Computed values

[r2SCAN+rVV10] Li2ZnCl4 (Pnma): G-modulus = 15 GPa, modulus of elasticity in tension = 38 GPa
[r2SCAN+rVV10] Tl3AsSe3 (R3m, no. 160): G-modulus = 8 GPa, modulus of elasticity in tension = 21 GPa
[r2SCAN] Ca2Mg3Ag9 (C222, no. 21): G-modulus = 22 GPa, modulus of elasticity in tension = 61 GPa
[r2SCAN] Sc5Rh2In4 (Pbam, no. 55): G-modulus = 48 GPa, modulus of elasticity in tension = 122 GPa
[r2SCAN] Na4WO5 (P-1, no. 2): G-modulus = 48 GPa, modulus of elasticity in tension = 117 GPa
[r2SCAN] La2GaP (Cmcm, no. 63): G-modulus = 34 GPa, modulus of elasticity in tension = 86 GPa
[r2SCAN] TiNbAs (Pnma, no. 62): G-modulus = 90 GPa, modulus of elasticity in tension = 228 GPa
[r2SCAN] YIr3Ga2 (P6/mmm): G-modulus = 97 GPa, modulus of elasticity in tension = 249 GPa
[r2SCAN+rVV10] Lu4BiP3 (I4/mmm, no. 139): G-modulus = 62 GPa, modulus of elasticity in tension = 149 GPa
[r2SCAN] FeSi31B16P16 (C2, no. 5): G-modulus = 103 GPa, modulus of elasticity in tension = 242 GPa
[r2SCAN+rVV10] UPt8 (I4/mmm, no. 139): G-modulus = 54 GPa, modulus of elasticity in tension = 151 GPa
[r2SCAN] Fe4CoSi (P4/mmm, no. 123): G-modulus = 102 GPa, modulus of elasticity in tension = 261 GPa
[r2SCAN] Zr5AlSn3 (P63/mcm, no. 193): G-modulus = 73 GPa, modulus of elasticity in tension = 181 GPa
[r2SCAN+rVV10] ordered Hf0.5Zr1.5S3 (C2/m, no. 12): G-modulus = 54 GPa, modulus of elasticity in tension = 134 GPa
[r2SCAN] ZrPtGe2 (P4/nmm): G-modulus = 75 GPa, modulus of elasticity in tension = 190 GPa
[r2SCAN] BaPd3Au2 (P6/mmm, no. 191): G-modulus = 42 GPa, modulus of elasticity in tension = 111 GPa
[r2SCAN] ZrCoGe (Pnma, no. 62): G-modulus = 84 GPa, modulus of elasticity in tension = 211 GPa
[r2SCAN+rVV10] TiZn4 (Imma, no. 74): G-modulus = 51 GPa, modulus of elasticity in tension = 133 GPa
[r2SCAN] SmCuPb (P63mc, no. 186): G-modulus = 48 GPa, modulus of elasticity in tension = 119 GPa
[r2SCAN] CuTiO3 (P21/c): G-modulus = 48 GPa, modulus of elasticity in tension = 131 GPa
[r2SCAN] NaSc3S4 (R-3m, no. 166): G-modulus = 44 GPa, modulus of elasticity in tension = 111 GPa
[r2SCAN+rVV10] Sc3CuGa2 (P-3m1): G-modulus = 45 GPa, modulus of elasticity in tension = 116 GPa
[PBEsol] HfTaN (P4/nmm, no. 129): G-modulus = 109 GPa, modulus of elasticity in tension = 284 GPa
[r2SCAN+rVV10] La3AuO (Pm-3m): G-modulus = 29 GPa, modulus of elasticity in tension = 77 GPa